Calculated properties

r2SCAN run on monoclinic hafnium(IV) oxide, C_i center, charge +4, C1 symmetry, local vibrational mode: the 2nd highest of 4 (remark: its lab check passed, but had no case like this; the structure may be metastable in r2SCAN) finished: ν_harm = 1022 cm-1, harmonic wavenumber ν̃ with the defect's carbon-12 atom replaced by carbon-13 = 991 cm-1, harmonic vibrational frequency with ¹⁸O substituted for ¹⁶O at an O site 1.39 Å from the defect C atom = 1016 cm-1
r2SCAN run on quartz-type germanium(IV) oxide, In_Ge center finished: Bader charge of the In atom in charge state +3 = 1.95 e, Bader charge of the In atom in charge state -1 = 1.96 e
r²SCAN+rVV10 run on ClF3 adsorbed on bare cubic TaN(100), distorted, coverage 0.65 per nm², reacted: split into Cl (on Ta) and 3 × F (on Ta), 3 Cl-F bonds opened (remark: the thin slab distorts; the surface is metastable, as it has a lower form) finished: nonlocal dispersion contribution to the adsorption energy = -0.27 eV
PBEsol ΔSCF on r²SCAN+rVV10 geometries run on (NH2 + H)/GaN(10-10) (one Ga-NH2 bond per top Ga, one N-H bond per top N), Hf atom (in Cl3Hf; bonded to 3 Cl, and to 2 N of the surface) of the adsorbed product of the step N-H* + HfCl4 → N-HfCl3* + HCl, adsorbed at an areal density of 1.01/nm² (remark: its lab check passed, but had no case like this; its calibration, in a metal, may not carry over; the product may have lower forms; less sure for a transition metal in a compound) finished: Hf 4f7/2 BE (vs. E_vac of the adsorbate-free surface, one-point calibration to experiment) = 20.15 eV
HSE06 run on bixbyite scandium sesquioxide, F_i migration, path: the lowest for long-range travel, charge -1 (remark: not checked against measurements) finished: ΔP_min, lowest principal value of the transition-state elastic dipole tensor less the orientational average of the ground-state one (P > 0 for expansion) = -1.3 eV, intermediate principal value of the saddle-point elastic dipole tensor relative to the orientation-averaged ground state (positive = expansive) = -0.5 eV, largest eigenvalue of ΔPij = Pij(saddle) − ⟨Pij(ground state)⟩ averaged over orientations (positive for lattice expansion) = 6.0 eV
r²SCAN-D4//ωB97X-D3(BJ) run on gas-phase dissociation SiH3(hfac) → SiH3 + hfac, hfac: hexafluoroacetylacetonato (remark: not checked against measurements) finished: energy required to break the bond at T = 0 K = 3.86 eV
HSE06 on r²SCAN geometries run on single interstitial Cu atom in a-SiO2, EF = (E_VBM + E_CBM)/2 (remark: not checked against measurements; a learned potential made the glass) finished: ground-state charge state = 1 e
rev-vdW-DF2 run on Rh3P2 (space group P-4m2, no. 115) (remark: not checked against measurements; has imaginary modes) finished: ΔGf(200 °C) in the harmonic approximation, relative to solid Rh and black P = -0.672 eV per atom, ΔGf(300 °C) in the harmonic approximation, relative to solid Rh and black P = -0.674 eV per atom, ΔGf(400 °C) in the harmonic approximation, relative to solid Rh and black P = -0.676 eV per atom
HSE06 on r²SCAN+rVV10 geometries run on tetragonal (P42/nmc) Hf0.5Zr0.5O2 with Sb on 18.8% of the cation sites and compensating vacancies on 4.69% of the O sites, stress-free, one quasi-random Hf13Zr13Sb6O61 cell (remark: not checked against measurements; the tetragonal cell is distorted, and is tetragonal only on average) finished: offset of the highest occupied level from that of the polar Pca2_1 phase, aligned at the anions = -0.04 eV, CBM relative to the polar Pca21 phase's CBM, anion-aligned = 0.34 eV
r²SCAN+rVV10 with HSE06 band edges run on 2H-MoSe2 (space group P63/mmc), interstitial Cl, in the growth that favours it most, with chemical potentials relative to the elements of -1.2 eV for Cl (remark: a lower state may be missing; not converged with the cell's size; not checked against measurements) finished: E_f(q = +1, EF = E_VBM) = 3.21 eV, E_f(q = -1, EF = E_VBM) = 3.84 eV, energy of defect formation with the Fermi level at the gap centre = 3.15 eV
PBE0-D3(BJ)//ωB97X-D3(BJ) run on the gas-phase dissociative electron attachment e⁻ + HfCpF3 → HfF3⁻ + Cp (remark: not checked against measurements) finished: Eth (thermochemical, 0 K) = 3.13 eV
r2SCAN run on monoclinic (P21/c) ZrO2 with Y on 12.5% and Ce on 6.25% of cation sites and compensating vacancies on 3.12% of O sites, fully relaxed Zr26Y4Ce2O62 supercell, one special quasi-random structure (remark: not checked against measurements) finished: average high-frequency dielectric constant ε∞ = 4.76
r²SCAN-D4//ωB97X-D3(BJ) run on PH2⁺ + SH⁻ channel in the electron-impact ion-pair dissociation of gas-phase PH2(SH) (remark: not checked against measurements) finished: Eth (thermochemical, 0 K) = 10.65 eV
PBEsol run on polar Pca2₁ Hf0.5Zr0.5O2 containing Lu on 6.25% of cation sites together with compensating O-site vacancies on 1.56% of O sites, fully relaxed Hf15Zr15Lu2O63 supercell, one special quasi-random structure (remark: not checked against measurements) finished: Hill-averaged bulk modulus = 210 GPa, shear modulus G (VRH) = 101 GPa
PBEsol on rescaled r²SCAN geometries run on CoSi2 (space group Fm-3m), free-standing 1.74 nm thick (111) film, 17 atomic layers, both faces Si-terminated and cut 1.53 Å above the next Si layer, 300 K, current along [1-21] (remark: not checked against measurements) finished: ballistic electrical conductance per unit width with a rigid -0.2 eV shift of the Fermi level = 18.1 G₀/nm, ballistic electrical conductance per unit width with a rigid -0.1 eV shift of the Fermi level = 16.9 G₀/nm, ballistic electrical conductance per unit width with a rigid +0.1 eV shift of the Fermi level = 16.5 G₀/nm, ballistic electrical conductance per unit width with a rigid +0.2 eV shift of the Fermi level = 15.6 G₀/nm
r²SCAN with HSE06 band edges run on rhombohedral YOF (space group R-3m), B on F's site (remark: the host's gap may be too narrow) finished: (2+/+) CTL above the VBM = 4.26 eV, (2+/+) CTL below the CBM = 2.38 eV, (+/0) CTL above the VBM = 4.68 eV, (+/0) CTL below the CBM = 1.96 eV, (0/2-) CTL above the VBM = 5.11 eV, (0/2-) CTL below the CBM = 1.53 eV
rev-vdW-DF2 run on reaction Al(CH3CH(CH2)CH3)(CH2CHCH2)* → Al(CH3CH(CH2)CH3)* + CH2CHCH2* on Al/Co-terminated CoAl(110) finished: Al-C bond length in the transition state (breaking bond) = 3.38 Å, magnitude of the imaginary frequency at the transition state in the rigid-slab approximation = 35 cm-1, net Bader charge of the adsorbate at the transition state = 0.41 e, ΔZPE‡ (forward) = -0.02 eV
r²SCAN + T-matrix and Boltzmann transport run on α-aluminum(III) oxide, W_Al center, defects of charge +3 at 1×10²⁰ cm⁻³, 300 K, single-mode relaxation time approximation, no scattering by free electrons or holes (remark: this method missed its lab check on dopants that give free carriers; the defect's scattering is probably a little low) finished: phonon frequency at 50% cumulative lattice thermal conductivity = 5.2 THz, MFP below which phonons contribute 50% of the lattice thermal conductivity = 28 nm
HSE06 on r²SCAN+rVV10 geometries run on a free-standing (001) film of 6 cation layers cut from polar orthorhombic (Pca21) Hf0.5Zr0.5O2, polar axis c, Hf and Zr in alternate planes, 1×2 cell, with 3 × (OH⁻ added on the positive face and H⁺ added on the negative face) per 53 Å² cell (remark: not checked against measurements; includes the effect of the field from its faces' net charge; rough, as the bare film leaves this phase) finished: E(products) − E(reactants) per pair of charges put on the faces when the bare slab takes up H2O = -1.435 eV
r²SCAN ΔSCF on r²SCAN+rVV10 geometries run on clean NiSi(010) slab (Miller indices referred to the Pnma cell with b shortest), Cl atom (bonded to Si of the surface; one of 3 alike) of reacted InCl3 (split into In (on Ni) and 3 × Cl (on Si)), adsorbed at an areal density of 0.89/nm² (remark: its lab check passed, but had no case like this; the thin slab distorts; the surface is metastable, as it has a lower form; other products may be lower) finished: binding energy of the Cl 2p3/2 photoemission line (zero at the Fermi level, calibrated using one measured line) = 198.87 eV
r²SCAN+rVV10 run on Si27C18O45H54 model of organosilicate glass (SiCOH) with a methyl-to-silicon ratio of 2:3, reaction Si-CH3 + HCl → Si-Cl + CH4 of one molecule with one Si-CH3 bond, attack at the Si of one SiO3C1 unit, 1.84 Å bond taken as typical, leaving C attached to 3 H and 1 Si at 107°, 112° and 113° to this bond (remark: this method missed its lab check on reaction energies; the glass is a bond-switching model) finished: ΔG of reaction with the byproduct outgassed at 25 °C, 1 bar per gas = -0.99 eV, ΔG of reaction with the byproduct outgassed at 400 °C, 1 bar per gas = -0.98 eV, ΔG of reaction with the byproduct outgassed at 900 °C, 1 bar per gas = -0.94 eV
DD-PBE0 on r²SCAN geometries run on single interstitial Sb atom in a-Si2N2O, net charge +2, Fermi energy at midgap, cell average over ground-state sites (remark: not checked against measurements; a learned potential made the glass; the guest binds to a flaw of the glass in some cells) finished: incorporation energy relative to an isolated Sb atom = 1.41 eV
RPBE//r²SCAN+rVV10 run on unpassivated, adsorbate-free Si(001) surface, 2×1, reaction Ga (adatom) + Si (top layer) → Ga (top layer) + Si (adatom) (an adatom's exchange into the top layer), A = 2.36 nm² per surface cell (remark: not checked against measurements; a bare dimer is flat rather than buckled in some state) finished: reaction energy = 0.70 eV, ΔEr to the product at the lowest-energy site found = 0.31 eV
scalar-relativistic r²SCAN run on an isolated pair of neutral Pd and Sn atoms, lowest electronic state found, relative to the separate atoms (remark: not checked against measurements) finished: V(r = 0.35 Å) = 8813.3 eV, V(r = 0.4 Å) = 6076.7 eV, V(r = 0.45 Å) = 4387.8 eV, V(r = 0.5 Å) = 3266.1 eV, V(r = 0.6 Å) = 1862.4 eV, V(r = 0.7 Å) = 1065.8 eV
HSE06 (relaxed in HSE06) run on one excess H2O in molecular or dissociated (2 OH) form in a-InGaZnO4 generated by melt quenching at 270 K/ps, at a site beside a void where it rests at charge 0 as two hydroxyls, with O bonded to Zn at 2.12 Å, In at 2.20 Å, In at 2.26 Å, and O bonded to Zn at 1.92 Å, In at 2.10 Å, Fermi level at the conduction band minimum, against water vapour (remark: a learned potential made the glass; not checked against measurements, and a related check on crystals missed; without dispersion; one site in one model; the glass itself moved as HSE06 relaxed it) finished: ΔEf (charge 0) = -1.44 eV
r²SCAN+rVV10 run on free-standing (111) slab of polar orthorhombic (Pca21) ZrO2 with 5 cation layers, [001] polar axis, 1×2 in-plane cell, 1 OH⁻ per 92 Å² cell bound to the positive side, each balanced by one H⁺ bound to the negative side (remark: not checked against measurements; sensitive to the arrangement of H; the k-mesh can miss a band edge) finished: electron affinity (EA) based on the bulk conduction band edge, on the face with positive polarisation charge = 2.17 eV, electron affinity from the bulk CBM at the negative polar surface = 2.91 eV
ωB97M-V//ωB97X-D3(BJ) run on gas-phase dissociative electron attachment e⁻ + AlMeI2 → AlI2⁻ + CH3 (remark: not checked against measurements) finished: Eth (thermochemical, 0 K) = 0.73 eV
r2SCAN run on a-In–Ga–Zn–O with cation ratio In:Ga:Zn = 4:1:1, O atom (neighbours In at 2.06 Å (which has 5 O), In at 2.10 Å (5 O), In at 2.13 Å (5 O); 2.61 Å from the defect) at an O vacancy (charge 0; the missing O was bonded to 2 In and 2 Ga; nearest metals Ga at 1.5 Å, Ga at 1.7 Å, In at 2.3 Å, In at 2.4 Å and Ga at 3.4 Å) (remark: not checked against measurements; a learned potential made the glass; the structure isn't a minimum in HSE06; with the core hole its sign may differ) finished: initial-state O 1s core-level binding energy shift relative to the O average in the defect-free film = 0.07 eV, change in the atom's initial-state O 1s binding energy on introducing the defect = 0.31 eV
harmonic transition-state theory on r²SCAN+rVV10//rev-vdW-DF2 run on the reaction Al(hfac)(CH3)* → Al(hfac)* + CH3* on Rh(211), hfac: hexafluoroacetylacetonate (remark: the same calculation in rev-vdW-DF2 missed its lab check on barriers; the slab's lower magnetic state isn't used) finished: log10 of the rate constant of the forward reaction in s⁻¹ at 200 °C = 12.4, log10 of the rate constant of the forward reaction in s⁻¹ at 300 °C = 12.5, log10 of the rate constant of the forward reaction in s⁻¹ at 400 °C = 12.5, log10 of the reverse reaction rate per site in s⁻¹ at unit coverages and 300 °C = 8.5
a mean-field microkinetic model on optB88-vdW//rev-vdW-DF2 (worse than guessing on published processes) run on thermal TiAl ALD on the Al-terminated (110) face of γ-TiAl with TiF4 as the first reactant, AlCl3 as the second and H2 as the third, doses: 10 Pa for 2 s then 100 Pa for 10 s then 100 Pa for 10 s, with 5 s purges (remark: this model missed its lab check; saturation is unsure, as dense layers rebuild the surface; no growth of TiAl, with solid AlF3 favoured; that may be false, as this functional puts deposition too far uphill) finished: net Al growth per cycle at 100 °C = 0.00 atoms/nm², net Ti growth per cycle at 100 °C = 0.00 atoms/nm²
r2SCAN run on O vacancy near the interface of monoclinic HfO2 with its (001) face on amorphous SiO2, 3.4 Å into the monoclinic HfO2 layer from interface 1, 3-fold coordinated by Hf (remark: one site in one model; a metastable level in HSE06; the same calculation in HSE06 missed its lab check) finished: defect level (-1/-2) measured from the valence band edge of monoclinic HfO2 = 4.39 eV
LAK with a full core hole on r²SCAN geometries run on a-In–Ga–Zn–O with cation ratio In:Ga:Zn = 1:1:2, O atom (neighbours Zn at 1.96 Å (which has 4 O), In at 2.05 Å (4 O), In at 2.14 Å (5 O); 2.45 Å from the defect) at an O vacancy (charge +2; the missing O was bonded to 2 In and 1 Ga; nearest metals In at 2.2 Å, Ga at 2.5 Å, In at 2.5 Å, Zn at 3.4 Å and In at 3.9 Å), broadening width 1 eV, energies corrected to reproduce the experimental peak in ZnO (remark: such values missed their lab check; a learned potential made the glass; includes a lasting rearrangement of the glass) finished: onset energy of the oxygen K-edge NEXAFS spectrum at the 0.25 Mb level = 530.80 eV, centroid energy of the O K-edge absorption spectrum between 528 and 548 eV = 537.97 eV, oxygen K-edge absorption peak energy (1st of 2 peaks) = 532.0 eV, photon energy of O K-edge absorption peak 2 of 2 = 536.4 eV